Compound & Space group & System & Theory & Result \\
\hline
tetragonal Sr2ZrNi3Sb4 (strontium zirconium nickel antimonide) & P-4m2, No. 115 & - & DFT (LDA) & electronic density of states near the Fermi level (within about 0.2 eV) 0.464 states/eV per atom \\
Zr3TiSb4 & P3m1 & - & DFT-r2SCAN & electronic density of states near the Fermi level (within about 0.2 eV) 0.466 states/eV per atom; G_VRH 49.54 GPa; Young's modulus E in the Hill approximation 127.1 GPa; elastic constant C11 135.2 GPa; elastic constant C12 69.40 GPa; elastic constant C13 80.44 GPa \\
rhombohedral Hf5CN4 & R-3m, No. 166 & - & DFT-r2SCAN & electronic density of states near the Fermi level (within about 0.2 eV) 0.294 states/eV per atom \\
tetragonal CoPdSi (cobalt palladium silicide) & P4/nmm, No. 129 & fixed PdPtSi cell & MS-B86bl & electronic density of states near the Fermi level (within about 0.2 eV) 0.573 states/eV per atom \\
tetragonal PtZn8 intermetallic & I4/mmm, No. 139 & - & DFT (LDA) & electronic density of states near the Fermi level (within about 0.2 eV) 0.272 states/eV per atom \\
hexagonal Co7Pd2 intermetallic & P-62m, No. 189 & - & DFT (LDA) & electronic density of states near the Fermi level (within about 0.2 eV) 0.999 states/eV per atom; degree of spin polarisation around E_F -61.01 %; highest spin magnetic moment among all atomic sites 1.653 Bohr magnetons \\
monoclinic Nb3MoAs6 (niobium molybdenum arsenide) & Cm, No. 8 & 9 GPa & DFT-PBEsol & electronic density of states near the Fermi level (within about 0.2 eV) 0.312 states/eV per atom \\
trigonal Al4N2AsSb & P3m1, No. 156 & 10 GPa & DFT-PBEsol & electronic density of states near the Fermi level (within about 0.2 eV) 0.253 states/eV per atom \\
Sc6CN2 & C2/m & - & DFT-HSE06 & electronic density of states near the Fermi level (within about 0.2 eV) 0.444 states/eV per atom \\
Ge5SiC4 & Imm2 & - & BLYP & electronic density of states near the Fermi level (within about 0.2 eV) 0.236 states/eV per atom \\
trigonal Hf3Co3Cu4 intermetallic & P3m1, No. 156 & fixed Ti3Co3Cu4 cell & DFT-PBEsol & electronic density of states near the Fermi level (within about 0.2 eV) 0.750 states/eV per atom; degree of spin polarisation around E_F -37.64 %; highest spin magnetic moment among all atomic sites 1.588 Bohr magnetons \\
tetragonal Ti4MoCu3 intermetallic & P4/mmm, No. 123 & - & DFT-PBEsol & electronic density of states near the Fermi level (within about 0.2 eV) 1.021 states/eV per atom; degree of spin polarisation around E_F -2.00 %; highest spin magnetic moment among all atomic sites 0.557 Bohr magnetons \\